Calculated properties

Ir2VTi (P4/mmm) was studied in DFT (r2SCAN), where its interband ε2 (3 eV) equals 28 and its interband ε2 (5 eV) equals 13.